Calculated properties

## ZnSr2O3 (C2/c), (001) facet, d_slab = 5.9 Å
DFT-HSE06 results
calculated minimum direct band gap: 3.221 eV

## AlRu4Nb3 (P4/mmm), (110) facet, d_slab = 6.5 Å
DFT-HSE06 results
DOS within ~0.2 eV of EF: 0.520 states/eV per atom